First-principles data

r²SCAN on HSE06 geometries predicts that the point defect Sb(Y) in cubic Y2O3 (space group Ia-3) (charge -3, spin 1/2, on the Y site with 6 O at a mean 2.28 Å, about C2 symmetry, nucleus: Y with 6 O at 2.18 to 2.37 Å, 3.29 Å from the atom with the most spin, mean of 2 alike) (remark: this charge is never the stable one; the isotropic part lacks core polarization) has a ⁸⁹Y isotropic hyperfine coupling constant of -4.75 MHz and a ⁸⁹Y dipolar hyperfine coupling constant T (A∥ = A_iso + 2T) of -0.78 MHz.

r²SCAN on HSE06 geometries predicts that N(O)–Y(Zr) in ordered Hf0.5Zr0.5O2 (space group Pc) (polar orthorhombic phase, Hf and Zr in alternate (001) planes, charge +3, spin 1/2, on the O site with 1 Hf and 2 Zr at a mean 2.11 Å, about C1 symmetry, nucleus: Y with 7 O at 2.09 to 2.77 Å and 1 N at 2.35 Å, part of the defect, 2.35 Å from the atom with the most spin) (remark: the isotropic part lacks core polarization) has a ⁸⁹Y isotropic hyperfine coupling constant of -4.13 MHz and a ⁸⁹Y dipolar hyperfine coupling constant T (A∥ = A_iso + 2T) of -3.11 MHz.

HSE06 hybrid DFT gives Y(Al)–Zr(Al) in AlN (charge 0, spin 1/2, about Cs symmetry, nucleus: Y with 5 N at 2.16 to 2.93 Å, part of the defect, 3.15 Å from the atom with the most spin) (remark: hardly checked against measurements for such a metal; the isotropic part lacks core polarization) a ⁸⁹Y isotropic hyperfine coupling constant of 2.25 MHz and a ⁸⁹Y dipolar hyperfine coupling constant T (A∥ = A_iso + 2T) of -2.43 MHz.

r²SCAN on HSE06 geometries gives Y(Ge)–Y(Ge) in quartz-type GeO2 (charge -1, spin 1/2, about C1 symmetry, nucleus: Y with 7 O at 2.09 to 3.01 Å, part of the defect, 4.74 Å from the atom with the most spin) (remark: this charge is never the stable one; the isotropic part lacks core polarization) a ⁸⁹Y isotropic hyperfine coupling constant of -2.17 MHz and a ⁸⁹Y dipolar hyperfine coupling constant T (A∥ = A_iso + 2T) of -0.53 MHz.

HSE06 hybrid DFT predicts that Al(Hf)–Y(Hf) in m-HfO2 (charge -1, spin 1/2, about C1 symmetry, nucleus: Y with 7 O at 2.14 to 2.53 Å, part of the defect, 2.53 Å from the atom with the most spin) (remark: this charge is never the stable one; the isotropic part lacks core polarization) has a ⁸⁹Y isotropic hyperfine coupling constant of -9.72 MHz and a ⁸⁹Y dipolar hyperfine coupling constant T (A∥ = A_iso + 2T) of -2.10 MHz.